Computed values

We ran PBEsol+DMFT on cobalt distannide in I4/mcm, No. 140 and found that its long-time d-shell moment in the paramagnet (maximum over sites) is 0.175 μ_B and its maximum instantaneous local moment of a d shell is 1.392 μ_B.
We ran PBEsol+DMFT on selenium-site arsenic (site 2 of 4) in Mo2CrS2Se4 in P3m1, No. 156 (1 out of 16) (remark: doubtful: the cells may differ in a second way, such as a distortion that only some of them made, so their differences needn't come from the stated change) and found that its long-time d-shell moment in the paramagnet (maximum over sites) is 0.929 μ_B and its maximum instantaneous local moment of a d shell is 2.230 μ_B.
When Ti2CoPd in P4/mmm, No. 123 is calculated with PBEsol+DMFT, the long-time d-shell moment in the paramagnet (maximum over sites) is 0.395 μ_B, the maximum instantaneous local moment of a d shell is 1.651 μ_B and the quasiparticle mass renormalisation is 1.400.
We ran PBEsol+DMFT on the (100) surface of MoPtNi2 in I-4m2 (5.4 Å film) and found that its long-time d-shell moment in the paramagnet (maximum over sites) is 0.462 μ_B, its maximum instantaneous local moment of a d shell is 1.920 μ_B and its quasiparticle mass renormalisation is 1.479.
We ran PBEsol+DMFT on a (0001) thin film of titanium digermanide (~11 Å thick, outermost Ti replaced by Hf) and found that its long-time d-shell moment in the paramagnet (maximum over sites) is 0.114 μ_B, its maximum instantaneous local moment of a d shell is 1.635 μ_B and its quasiparticle mass renormalisation is 1.060.
When HfFeP in Pnma, No. 62 is calculated with PBEsol+DMFT, the long-time d-shell moment in the paramagnet (maximum over sites) is 0.303 μ_B, the maximum instantaneous local moment of a d shell is 1.717 μ_B and the quasiparticle mass renormalisation is 1.329.
When L12 NbRu3 is calculated with PBEsol+DMFT, the long-time d-shell moment in the paramagnet (maximum over sites) is 0.156 μ_B and the maximum instantaneous local moment of a d shell is 1.703 μ_B.
When a neutral tin monovacancy in Fe3GaSn2 in P6/mmm, No. 191 (36-site supercell) is calculated with PBEsol+DMFT, the long-time d-shell moment in the paramagnet (maximum over sites) is 1.824 μ_B and the maximum instantaneous local moment of a d shell is 2.358 μ_B.